At the r²SCAN with semicore states level, a Zn atom (bonded to 4 O at 1.91 to 2.12 Å) in a-InGaZnO (In:Ga:Zn = 3:2:1) (defect-free quenched configuration #4) (remark: such values missed their lab check; a learned potential made the glass) shows a ⁶⁷Zn quadrupole coupling C_Q (eQV_zz/h) of 33.0 MHz.
According to LAK on r²SCAN geometries, a Zn atom (neighbours O at 1.89, 1.94, 1.97 and 2.05 Å; nearest metal Zn at 2.73 Å; 2.72 Å from the defect) at interstitial H (charge +1; as a hydroxyl; nearest metals Ga at 2.4 Å, In at 2.5 Å, Zn at 2.6 Å, Zn at 2.7 Å and In at 3.2 Å) in a-InGaZnO (In:Ga:Zn = 2:1:3) (remark: such values missed their lab check; a learned potential made the glass; includes a lasting rearrangement of the glass; the sign means little, as η is near 1) has a ⁶⁷Zn quadrupole coupling C_Q (eQV_zz/h) of -27.8 MHz and an EFG tensor asymmetry of 1.
According to HSE06 on r²SCAN geometries, a Zn atom (bonded to 4 O; 3.03 Å from the defect) at interstitial H (charge -1; as a hydroxyl; nearest metals Ga at 2.3 Å, Zn at 2.4 Å, Zn at 2.6 Å, Zn at 2.7 Å and Zn at 3.0 Å) in amorphous Ga-Zn oxide (Ga:Zn = 1:2) (remark: such values missed their lab check; a learned potential made the glass; metals trap two of the electrons, and in HSE06 such forms are almost never as stable as charge +1; includes a lasting rearrangement of the glass) has a ⁶⁷Zn quadrupole coupling C_Q (eQV_zz/h) of -16.7 MHz.
At the HSE06 on r²SCAN geometries level, a Zn atom (bonded to 4 O; 2.24 Å from the defect) at an O vacancy (charge +2; the missing O was bonded to 1 Ga and 3 Zn; nearest metals Zn at 2.2 Å, Zn at 2.3 Å, Zn at 2.3 Å, Ga at 2.7 Å and Zn at 3.2 Å) in a-InGaZnO (In:Ga:Zn = 1:1:2) (remark: such values missed their lab check; a learned potential made the glass) shows a ⁶⁷Zn quadrupole coupling C_Q (eQV_zz/h) of 48.4 MHz.
According to LAK on r²SCAN geometries, a Zn atom (bonded to 4 O at 1.95 to 2.02 Å) in amorphous oxide of Ga and Zn in the atomic ratio 5:1 (defect-free quenched configuration #6) (remark: such values missed their lab check; a learned potential made the glass) has a ⁶⁷Zn quadrupole coupling C_Q (eQV_zz/h) of -9.8 MHz.
According to HSE06 on r²SCAN geometries, a Zn atom (bonded to 5 O; 3.70 Å from the defect) at an O vacancy (charge +2; the missing O was bonded to 3 In and 1 Zn; nearest metals In at 2.2 Å, Zn at 2.2 Å, In at 2.5 Å, In at 2.5 Å and Zn at 3.2 Å) in amorphous oxide of In and Zn in the atomic ratio 1:2 (remark: such values missed their lab check; a learned potential made the glass; includes a lasting rearrangement of the glass) has a ⁶⁷Zn quadrupole coupling C_Q (eQV_zz/h) of 27.4 MHz.
At the DFT (r2SCAN) level, a Zn atom (neighbours O at 1.94, 1.98 and 2.03 Å; H at 1.68 Å; nearest metal Zn at 2.90 Å; 1.68 Å from the defect) at an O vacancy holding two H (charge 0; as two H on metals; the missing O was bonded to 4 Zn; nearest metals Zn at 2.0 Å, Zn at 2.1 Å, Zn at 2.4 Å, Zn at 2.8 Å and Zn at 2.9 Å) in amorphous oxide of Ga and Zn in the atomic ratio 1:5 (remark: such values missed their lab check; a learned potential made the glass; includes a lasting rearrangement of the glass) shows a ⁶⁷Zn quadrupole coupling C_Q (eQV_zz/h) of -16.3 MHz and an EFG tensor asymmetry of 0.35.
According to HSE06 on r²SCAN geometries, a Zn atom (bonded to 4 O and 1 H; to 5 O without the defect; 1.68 Å from the defect) at interstitial H (charge -1; as H on metal; nearest metals Zn at 1.7 Å, Zn at 1.7 Å, In at 3.2 Å, In at 3.2 Å and Zn at 3.5 Å) in a-InGaZnO (In:Ga:Zn = 2:1:2) (remark: such values missed their lab check; a learned potential made the glass; usually not the lowest form at this charge) has a ⁶⁷Zn quadrupole coupling C_Q (eQV_zz/h) of -19.0 MHz.
At the DFT (r2SCAN) level, a Zn atom (bonded to 4 O; 3.77 Å from the defect) at an O vacancy (charge 0; the missing O was bonded to 3 In; nearest metals In at 1.8 Å, In at 2.0 Å, In at 2.5 Å, Zn at 3.4 Å and Ga at 3.5 Å) in a-InGaZnO (In:Ga:Zn = 2:3:1) (remark: such values missed their lab check; a learned potential made the glass) shows a ⁶⁷Zn quadrupole coupling C_Q (eQV_zz/h) of 29.7 MHz and an EFG tensor asymmetry of 0.39.
According to HSE06 on r²SCAN geometries, a Zn atom (bonded to 4 O; 2.49 Å from the defect) at an O vacancy holding two H (charge 0; as one H on metal and a hydroxyl; the missing O was bonded to 2 In and 1 Ga; nearest metals Ga at 1.9 Å, In at 2.3 Å, In at 2.5 Å, Zn at 3.2 Å and Zn at 3.8 Å) in amorphous In-Ga-Zn oxide (In:Ga:Zn = 5:1:6) (remark: such values missed their lab check; a learned potential made the glass; it may ionize in a larger cell) has a ⁶⁷Zn quadrupole coupling C_Q (eQV_zz/h) of 25.4 MHz.
At the r²SCAN with semicore states level, a Zn atom (bonded to 4 O at 1.89 to 2.06 Å) in a-InGaZnO (In:Ga:Zn = 1:3:6) (defect-free quenched configuration #6) (remark: such values missed their lab check; a learned potential made the glass) shows a ⁶⁷Zn quadrupole coupling C_Q (eQV_zz/h) of 32.1 MHz.
At the LAK on r²SCAN geometries level, a Zn atom (bonded to 4 O; 2.74 Å from the defect) at interstitial H (charge +1; as a hydroxyl; nearest metals Zn at 2.2 Å, Zn at 2.4 Å, Zn at 2.4 Å, Zn at 2.7 Å and In at 2.7 Å) in amorphous oxide of In and Zn in the atomic ratio 1:5 (remark: such values missed their lab check; a learned potential made the glass; includes a lasting rearrangement of the glass) shows a ⁶⁷Zn quadrupole coupling C_Q (eQV_zz/h) of 10.8 MHz.